PET-OMat-S (machine-learned potential) predicts that W2RuPt (I4/mmm) has a formation energy of -0.16 eV/atom.
DFT-r2SCAN gives Ti2Rh (I4/mmm) a formation energy of -0.68 eV/atom.
DFT-HSE06 predicts that MoRh2 (Pnma) (remark: doubtful: it includes the strain energy of another functional's geometry) has a formation energy of -0.31 eV/atom.
DFT-PBEsol gives OsRh8Ru (P2/m, monoclinic) a formation energy of 0.01 eV/atom.
rev-vdW-DF2 gives Nb4S16TaW2Zr (Amm2, orthorhombic) a formation energy of -1.16 eV/atom.
r2SCAN+SOC gives C2Hf4SeSn (P-6m2, hexagonal) (remark: doubtful: it includes the strain energy of another functional's geometry) a formation energy of -1.09 eV/atom.
rSCAN predicts that W2AlInO8 (C2/c) (remark: doubtful: it includes the strain energy of another functional's geometry) has a formation energy of -2.30 eV/atom.
SevenNet-0 (machine-learned potential) predicts that Li2SiO3 (Cmc21) has a formation energy of -2.56 eV/atom. In experiments on Li2SiO3 (Cmc21), the formation enthalpy is -1648.1 kJ/mol (298 K).